Crystal	Space group	Case	Theory	Remark	Result
gas-phase dissociative ionization e⁻ + MoCpH(CO) → MoH(CO)⁺ + Cp + 2 e⁻	-	-	CCSD(T)//ωB97X-D3(BJ)	not checked against measurements; some of this molecule's thresholds have a large triples correction	reaction threshold energy from thermochemistry at 0 K 11.31 eV
β-trisilicon tetranitride	-	vacancy–Al complex (V$_{\mathrm{N}}$–Al$_{\mathrm{Si}}$), 3-fold Si-coordinated N site, mean distance 1.74 Å, total magnetic moment 1 μB for q = -1 and 0 μB for q = -2	r2SCAN meta-GGA	the pair isn't bound at some charges; this method missed its lab check	(−/2−) level relative to the valence band maximum 3.36 eV; (−/2−) level's depth below the conduction band minimum 1.63 eV
Ru(0001) surface with a 1/4 ML p(2×2) oxygen adlayer in hcp hollow sites	-	C atom (bonded to O and 2 C; one of 2 alike) of intact adsorbed 2,2,6,6-tetramethyl-3,5-heptanedione (enol), at a coverage of 0.57/nm²	PBEsol ΔSCF on r2SCAN+rVV10 geometries	its lab check passed, but had no case like this	C 1s core-level binding energy relative to E$_F$ (calibrated against one experimental peak) 285.64 eV
gaseous BCl2(OSiMe3)	-	name: dichloro(trimethylsiloxy)borane	G0W0@ωB97X-D3(BJ)//ωB97X-D3(BJ)	-	ionisation energy of occupied level 7, counted from the highest, degenerate levels grouped 12.6 eV; ionisation energy of occupied level 8, counted from the highest, degenerate levels grouped 14.0 eV; ionisation energy of occupied level 9, counted from the highest, degenerate levels grouped 14.5 eV; ionisation energy of occupied level 10, counted from the highest, degenerate levels grouped 14.7 eV; ionisation energy of occupied level 11, counted from the highest, degenerate levels grouped 15.0 eV; ionisation energy of occupied level 12, counted from the highest, degenerate levels grouped 15.2 eV
C interstitial near the Al$_2$O$_3$/4H-SiC(0001) interface	-	a-Al$_2$O$_3$/4H-SiC(0001) Si-face, interface 1, 1.1 Å into the a-Al$_2$O$_3$, q = +2: 1 Al + 2 O neighbours, q = -2: 3 Al + 1 O neighbours	TASK	one site in one model; includes a wider rearrangement of the stack; the same calculation in HSE06 missed its lab check	spacing of the (q/q−1) and (q+1/q) charge transition levels, U_eff = ε(q/q−1) − ε(q+1/q), at q = +1 1.44 eV
hydroxylated α-cristobalite SiO$_2$(101) with 4.9 single silanols per nm²	-	reaction O-Ni(iPr-amd)* + H2S → O-Ni(SH)* + HiPr-amd (co-reactant's ligand exchange; following O-H* + Ni(iPr-amd)2 → O-Ni(iPr-amd)* + HiPr-amd; the grafted Ni is bonded to one O and one OH of the surface; iPr-amd = N,N'-diisopropylacetamidinato), lateral cell area of 1.63 nm²	r2SCAN+rVV10	this method missed its lab check on barriers; a lower path may exist; a spin crossing wasn't calculated; the reference surface isn't in its lowest form; the reference surface relaxed to a lower form	E$_a$ from the adsorbed state 0.87 eV; apparent activation energy (TS relative to the separated reactants) 0.21 eV; E$_a$,rev (from adsorbed products) 0.98 eV; max(E$_j$ − E$_i$) over all states i and later states j of the reaction path, including the desorbed state 1.15 eV
Zr–O bond cleavage in Zr(OH)$_3$-OZr(OH)$_3$ (a cluster model of ZrO$_2$) by HF$_2$⁻ in aqueous solution	-	1 M etchant, 3 more waters treated explicitly, bond from the metal to the incoming group forms first	ωB97M-V/SMD//B3LYP-D4	this method missed its lab check; includes the metal's uptake of water; the metal may hold too few waters; forms with a further bridge, which can be much lower, were left out	electronic energy ΔE of the prereaction complex referenced to the free reactants -149.2 kJ/mol; electronic energy change from the separated reactants to the first transition state (forming the Zr-F bond) -132.7 kJ/mol; first-intermediate electronic energy (after the metal binds a new group other than water, before bond cleavage) referenced to the reactants at infinite separation -208.8 kJ/mol; electronic energy at the second saddle point (forming Zr···F bond) with the separated reactants taken as zero -172.0 kJ/mol; electronic energy of the third transition state relative to the separated reactants (Zr-O forms and Zr-O breaks) -187.6 kJ/mol
diamond cubic elemental silicon	Fd$\bar{3}$m	Zn–Bi complex (Zn$_{\mathrm{Si}}$–Bi$_{\mathrm{Si}}$), charge 0, spin 1/2, about Cs symmetry, nucleus: Si with 3 Si at 2.33 to 2.35 Å and 1 Bi at 2.63 Å, 6.25 Å from the atom with the most spin	PBEsol on HSE06 geometries	probably depends on the cell's size; the isotropic part lacks core polarization	isotropic part of the ²⁹Si hyperfine tensor -2.00 MHz; ²⁹Si anisotropic HFCC A$_{aniso}$ (A∥ = A$_{iso}$ + 2A_aniso) -2.73 MHz